* clean Mo(110), reaction [CH3S]* + MoO2Cl2 → Cl* + [CH3S]MoO2Cl at a full inhibitor layer of methanethiol (bound by MeSH → CH3S* + ½ H2; 7.8 per nm²), less one molecule per cell,, at a gas pressure of 10 Pa, in a 1.54 nm² simulation cell: transition-state theory on rev-vdW-DF2//r²SCAN+rVV10 (remark: not checked against measurements; no saddle was found; the products lie above the transition state; with estimated vibrations) log10 of the net turnover frequency in s⁻¹ at 250 °C, neglecting competing reactions -5.7, log10 of the net turnover frequency in s⁻¹ at 400 °C, neglecting competing reactions -0.2, log10 of the net turnover frequency in s⁻¹ at 550 °C, neglecting competing reactions 1.6
* amorphous SiO2 with 4.1 OH/nm², reaction O-[C6H12BO2]* + MoCl5 → O-MoCl4* + [C6H12BO2]Cl at a full inhibitor layer of pinacolborane (bound by HBpin + H* → BC6H12O2* + H2; 2.8 per nm²), less one molecule per cell,, at a gas pressure of 10 Pa, in a 1.45 nm² simulation cell: transition-state theory on HSE06-D3(BJ)//r²SCAN+rVV10 (remark: not checked against measurements; one patch of a glass that a learned potential made; the slab has a lower form; with estimated vibrations) log10 of the net turnover frequency in s⁻¹ at 250 °C, neglecting competing reactions -11.9, log10 of the net turnover frequency in s⁻¹ at 400 °C, neglecting competing reactions -9.4, log10 of the net turnover frequency in s⁻¹ at 550 °C, neglecting competing reactions -7.8
* clean C54-TiSi2(001), reaction [C2H3O2]* + Ru(tmm)(CO)3 → [C2H3O2]Ru(tmm)(CO)2* + CO (Ru(tmm)(CO)3 = tricarbonyl(trimethylenemethane)ruthenium) at a full inhibitor layer of acetic acid (bound by AcOH → C2H3O2* + H*; 3.2 per nm²), at a gas pressure of 10 Pa, in a 1.57 nm² simulation cell: transition-state theory on optB88-vdW//r²SCAN+rVV10 (remark: not checked against measurements; the slab has a lower form; with estimated vibrations) log10 of the net turnover frequency in s⁻¹ at 150 °C, neglecting competing reactions -13.4, log10 of the net turnover frequency in s⁻¹ at 250 °C, neglecting competing reactions -11.3, log10 of the net turnover frequency in s⁻¹ at 350 °C, neglecting competing reactions -9.8
* clean Cu(111), reaction PhSH → SPh* + H* (by S-H scission; PhSH = benzenethiol), at a gas pressure of 10 Pa, in a 0.88 nm² simulation cell: transition-state theory on optB88-vdW//r²SCAN+rVV10 (remark: r2SCAN+rVV10 missed its lab check on sticking probabilities; assumes that the H is carried off) log10 of the net turnover frequency in s⁻¹ at 150 °C, neglecting competing reactions 4.3, log10 of the net turnover frequency in s⁻¹ at 250 °C, neglecting competing reactions 3.8, log10 of the net turnover frequency in s⁻¹ at 350 °C, neglecting competing reactions 3.2, log10 of the net turnover frequency in s⁻¹ at 450 °C, neglecting competing reactions 2.8
* amorphous Si3N4 with surface densities of 4.3 NH2 and 4.3 NH per nm², reaction [C5H7O2]* + MoOF4 → F* + [C5H7O2]MoOF3 at a full inhibitor layer of acetylacetone (enol) (bound by Hacac + NH2* → C5H7O2* + NH3; 3.4 per nm²), less one molecule per cell,, at a gas pressure of 10 Pa, in a 1.16 nm² simulation cell: transition-state theory on rev-vdW-DF2//r²SCAN+rVV10 (remark: not checked against measurements; an unconfirmed saddle; its edge-sharing tetrahedra may be unusually reactive; one patch of a glass that a learned potential made; the slab has a lower form; with estimated vibrations) log10 of the net turnover frequency in s⁻¹ at 250 °C, neglecting competing reactions -12.9, log10 of the net turnover frequency in s⁻¹ at 400 °C, neglecting competing reactions -10.1, log10 of the net turnover frequency in s⁻¹ at 550 °C, neglecting competing reactions -8.3
* W(110), with half a layer of O in threefold hollows (2×1), reaction Hf(NEtMe)4 → Hf(NEtMe)3* + NEtMe* (Hf(NEtMe)4 = tetrakis(ethylmethylamido)hafnium), 1.13 nm² cell, gas at 10 Pa: transition-state theory on optB88-vdW//r²SCAN+rVV10 (remark: r2SCAN+rVV10 missed its lab check on sticking probabilities; crowded by its periodic images; the product can fall back, so it assumes a further step that takes 1 s) log10 of the net turnover frequency in s⁻¹ at 150 °C, neglecting competing reactions 4.1, log10 of the net turnover frequency in s⁻¹ at 250 °C, neglecting competing reactions 4.1, log10 of the net turnover frequency in s⁻¹ at 350 °C, neglecting competing reactions 4.0, log10 of the net turnover frequency in s⁻¹ at 450 °C, neglecting competing reactions 2.5
* amorphous Al2O3 with 7.2 OH per nm², reaction C2F3O2* + H2 → CF3COOH + H* at a full inhibitor layer of CF3COOH (bound by CF3COOH + OH* → C2O2F3* + H2O; 3.6 per nm²), 1.11 nm² cell, gas at 10 Pa: transition-state theory on rev-vdW-DF2//r²SCAN+rVV10 (remark: r2SCAN+rVV10 missed its lab check on layers' densities and losses; one patch of a glass that a learned potential made; the loss may only thin the layer; the slab has a lower form) log10 of the net turnover frequency in s⁻¹ at 150 °C, neglecting competing reactions -20.1, log10 of the net turnover frequency in s⁻¹ at 250 °C, neglecting competing reactions -15.7, log10 of the net turnover frequency in s⁻¹ at 350 °C, neglecting competing reactions -12.8, log10 of the net turnover frequency in s⁻¹ at 450 °C, neglecting competing reactions -10.6
* amorphous HfO2 with 6.7 OH/nm², reaction O-[C6H11]* + HfCl4 → O-HfCl3* + [C6H11]Cl at a full inhibitor layer of 3-hexyne (bound by hexyne + H* → C6H11*; 2.5 per nm²), less one molecule per cell,, at a gas pressure of 10 Pa, in a 1.19 nm² simulation cell: transition-state theory on HSE06-D3(BJ)//r²SCAN+rVV10 (remark: not checked against measurements; one patch of a glass that a learned potential made; with estimated vibrations) log10 of the net turnover frequency in s⁻¹ at 150 °C, neglecting competing reactions -11.8, log10 of the net turnover frequency in s⁻¹ at 250 °C, neglecting competing reactions -7.1, log10 of the net turnover frequency in s⁻¹ at 350 °C, neglecting competing reactions -3.8
* clean Ru(0001), reaction Hf(NMe2)4 → C8H23HfN4* + H* (by C-H scission; Hf(NMe2)4 = tetrakis(dimethylamido)hafnium) at a full inhibitor layer of butanal (bound by butanal → C4H7O* + ½ H2; 3.8 per nm²), at a gas pressure of 10 Pa, in a 1.57 nm² simulation cell: transition-state theory on optB88-vdW//r²SCAN+rVV10 (remark: not checked against measurements; a product has no bond to the surface, and might desorb; assumes that the H is carried off; with estimated vibrations) log10 of the net turnover frequency in s⁻¹ at 150 °C, neglecting competing reactions -10.2, log10 of the net turnover frequency in s⁻¹ at 250 °C, neglecting competing reactions -9.5, log10 of the net turnover frequency in s⁻¹ at 350 °C, neglecting competing reactions -9.0
* clean TiN(100) surface, reaction Mo(NtBu)2(NMe2)2 → Mo(NtBu)2(NMe2)* + NMe2* (Mo(NtBu)2(NMe2)2 = bis(tert-butylimido)bis(dimethylamido)molybdenum) at a full inhibitor layer of butylphosphonic acid (bound by BuPO3H2 → PC4H10O3* + ½ H2; 5.6 per nm²), at a gas pressure of 10 Pa, in a 1.78 nm² simulation cell: transition-state theory on r²SCAN+rVV10 (remark: not checked against measurements; a surface atom is drawn up, over an unknown barrier; from a constrained structure, not a true saddle; its electronic state is in doubt; the final products' energy is unknown; the inhibitors move aside, over an unknown barrier; with estimated vibrations) log10 of the net turnover frequency in s⁻¹ at 150 °C, neglecting competing reactions -108.4, log10 of the net turnover frequency in s⁻¹ at 250 °C, neglecting competing reactions -89.1, log10 of the net turnover frequency in s⁻¹ at 350 °C, neglecting competing reactions -75.9
* model native oxide of W: a-WO3, 4.1 OH nm⁻², reaction MoCl5 → MoCl4* + Cl* at a full inhibitor layer of (dimethylamino)trimethylsilane (bound by SiMe3(NMe2) + H* → SiC3H9* + C2H7N; 2.7 per nm²), less one molecule per cell,, at a gas pressure of 10 Pa, in a 1.46 nm² simulation cell: transition-state theory on optB88-vdW//r²SCAN+rVV10 (remark: not checked against measurements; from a constrained structure, not a true saddle; one patch of a glass that a learned potential made; the product can fall back, so it assumes a further step that takes 1 s; with estimated vibrations) log10 of the net turnover frequency in s⁻¹ at 250 °C, neglecting competing reactions -4.0, log10 of the net turnover frequency in s⁻¹ at 400 °C, neglecting competing reactions -6.1, log10 of the net turnover frequency in s⁻¹ at 550 °C, neglecting competing reactions -7.5
* 2×1-reconstructed Si(100) with both atoms of each dimer terminated by one H apiece, reaction PH2(tBu) → PH2* + tBu* (opening one of the surface's Si-Si bonds; PH2(tBu) = (tert-butyl)phosphine), at a gas pressure of 10 Pa, in a 1.18 nm² simulation cell: transition-state theory on optB88-vdW//r²SCAN+rVV10 (remark: r2SCAN+rVV10 missed its lab check on sticking probabilities; with estimated vibrations) log10 of the net turnover frequency in s⁻¹ at 150 °C, neglecting competing reactions -20.0, log10 of the net turnover frequency in s⁻¹ at 250 °C, neglecting competing reactions -16.2, log10 of the net turnover frequency in s⁻¹ at 350 °C, neglecting competing reactions -13.6, log10 of the net turnover frequency in s⁻¹ at 450 °C, neglecting competing reactions -11.8